Computed values

* Si2CSn in Fmm2: PET-OMAD-S (machine-learned potential) lowest q = 0 optical phonon frequency ν_opt (minus sign if imaginary) 141.0 1/cm
* B4Al2N3P3 in C222, #21: MACE-MPA-0 (machine-learned potential) (remark: doubtful: it relaxed to a cell whose proportions differ from the given one's by over 8%) θD^el 652.3 K